Calculated properties

Calculations on a Mg substitutional on Hf adjacent to a N substitutional on O (MgHf–NO) in monoclinic HfO2 (space group P2_1/c) (charge +2, at a 3-fold site of O, C1 symmetry) with HSE06 at r²SCAN's lattice yield a smallest bond length r(N–O) at the defect centre of 1.302 Å.